Computed values

crystal; symmetry; system; functional; result
ordered W0.75Mo0.25B2; P3m1; -0.8% uniaxial strain along [0001]; GGA-PBE; "unit-cell edge length a 3.024 Å; c-axis length 13.93 Å; density 11.04 g/cm3; mean nearest-neighbour (NN) spacing 1.940 Å; distance from tungsten to the closest atom in its first coordination shell 2.208 Å; longest W–X distance (X = first-shell neighbor) 2.368 Å"
Sc3LaN4; Cmmm; Imma order with 42% unlike pairs; GGA-PBE; total energy with respect to the Cmmm-ordered phase 0.000 meV atom⁻¹